{"formula": "Rb3GdB2O6", "sg": "P-3m1", "xc": "DFT (r2SCAN)", "magnetisation μ0M [T]": 0.42}
{"formula": "Cr2Li5O8", "sg": "P-1", "xc": "r2SCAN+U", "magnetisation μ0M [T]": 0.067, "spin polarisation at the Fermi level [%]": 100}
{"formula": "Tc2NiKO8", "sg": "C2/m", "xc": "r2SCAN+U", "magnetisation μ0M [T]": 0.061, "spin polarisation at the Fermi level [%]": -100}
{"formula": "CePt2In", "sg": "P63/mmc", "xc": "DFT (r2SCAN)", "magnetisation μ0M [T]": 0.12, "spin polarisation at the Fermi level [%]": 54}
{"formula": "In2Sc5Sb", "sg": "I4/mcm", "xc": "DFT (r2SCAN)", "magnetisation μ0M [T]": 0.14, "spin polarisation at the Fermi level [%]": 64}
{"formula": "In3ZnTi12", "sg": "P4/mmm", "xc": "DFT (r2SCAN)", "magnetisation μ0M [T]": 0.71, "spin polarisation at the Fermi level [%]": 32}
{"formula": "Na2NpF8", "sg": "I4/mmm", "xc": "r2SCAN+U", "magnetisation μ0M [T]": 0.074}
{"formula": "Sc3TiGa4", "sg": "Pmma", "xc": "DFT (r2SCAN)", "magnetisation μ0M [T]": 0.10, "spin polarisation at the Fermi level [%]": -45}
{"formula": "MgRu2O6", "sg": "P321", "xc": "DFT (r2SCAN)", "magnetisation μ0M [T]": 0.001, "spin polarisation at the Fermi level [%]": -32}
{"formula": "Cs2IrH4F10", "sg": "P21/c", "xc": "DFT (r2SCAN)", "magnetisation μ0M [T]": 0.046}
{"formula": "Eu2RbCl6", "sg": "P-31m", "xc": "r2SCAN+rVV10", "magnetisation μ0M [T]": 0.50, "spin polarisation at the Fermi level [%]": 100}
{"formula": "LiPbCeBr6", "sg": "P-31c", "xc": "r2SCAN+U", "magnetisation μ0M [T]": 0.039}
{"formula": "UCo2Si2", "sg": "I4/mmm", "xc": "DFT (r2SCAN)", "magnetisation μ0M [T]": 0.055, "spin polarisation at the Fermi level [%]": 14}
{"formula": "Sc12CuIn3", "sg": "P4/mmm", "xc": "DFT (r2SCAN)", "magnetisation μ0M [T]": 0.19, "spin polarisation at the Fermi level [%]": 69}
{"formula": "Sn2Ru2La7", "sg": "Imm2", "xc": "DFT (r2SCAN)", "magnetisation μ0M [T]": 0.040, "spin polarisation at the Fermi level [%]": 18}
{"formula": "InCo4Zr", "sg": "F-43m", "xc": "DFT (r2SCAN)", "magnetisation μ0M [T]": 0.91, "spin polarisation at the Fermi level [%]": -43}
{"formula": "AlCo3Fe5Nb3", "sg": "P3m1", "xc": "DFT (r2SCAN)", "magnetisation μ0M [T]": 1.03, "spin polarisation at the Fermi level [%]": 9}
{"formula": "EuCsBr3", "sg": "Pnma", "xc": "r2SCAN+rVV10", "magnetisation μ0M [T]": 0.42}
{"formula": "LaCrFeC2", "sg": "I-4m2", "xc": "DFT (r2SCAN)", "magnetisation μ0M [T]": 0.49, "spin polarisation at the Fermi level [%]": -22}
{"formula": "C30H26Cu3N4O10", "sg": "P-1", "xc": "r2SCAN+rVV10", "magnetisation μ0M [T]": 0.017}
{"formula": "Ir3MgCa2", "sg": "P63/mmc", "xc": "DFT (r2SCAN)", "magnetisation μ0M [T]": 0.052, "spin polarisation at the Fermi level [%]": -44}
{"formula": "Mn2Tl2AsS6", "sg": "C2/m", "xc": "DFT (r2SCAN)", "magnetisation μ0M [T]": 0.33, "spin polarisation at the Fermi level [%]": 100}
{"formula": "Na2MnNpCl8", "sg": "P2/m", "xc": "r2SCAN+U", "magnetisation μ0M [T]": 0.29}
{"formula": "Eu2SrNa3Sb3", "sg": "Amm2", "xc": "r2SCAN+rVV10", "magnetisation μ0M [T]": 0.59}
{"formula": "La8Ir3AsTe4", "sg": "R-3m", "xc": "r2SCAN+rVV10", "magnetisation μ0M [T]": 0.016, "spin polarisation at the Fermi level [%]": 0.0}
{"formula": "FeTa5", "sg": "C2/m", "xc": "DFT (r2SCAN)", "magnetisation μ0M [T]": 0.051, "spin polarisation at the Fermi level [%]": -2}
{"formula": "Ca5FeSi6O18", "sg": "P-1", "xc": "r2SCAN+U", "magnetisation μ0M [T]": 0.12}
{"formula": "CePuBr5", "sg": "P21/m", "xc": "r2SCAN+rVV10", "magnetisation μ0M [T]": 0.37, "spin polarisation at the Fermi level [%]": 100}
{"formula": "Na2PbCoO4", "sg": "I-4", "xc": "r2SCAN+U", "magnetisation μ0M [T]": 0.30}
{"formula": "MoAg2KCl8", "sg": "P-1", "xc": "r2SCAN+U+rVV10", "magnetisation μ0M [T]": 0.040, "spin polarisation at the Fermi level [%]": 63}
{"formula": "MnPbAgBr6", "sg": "P312", "xc": "r2SCAN+U+rVV10", "magnetisation μ0M [T]": 0.18, "spin polarisation at the Fermi level [%]": 61}
{"formula": "AlVNb6", "sg": "Cmmm", "xc": "DFT (r2SCAN)", "magnetisation μ0M [T]": 0.11, "spin polarisation at the Fermi level [%]": -18}